Within PET-OMat-S (machine-learned potential), Mg2SnGeO6 (Cm) (ε_biax = -1% in the (100) plane) is found to have a volume of 12.1 A^3/atom.
Within DFT-r2SCAN, NaZnCO3F (P-6m2) (at 4 gigapascals) is found to have a volume of 10.7 A^3/atom.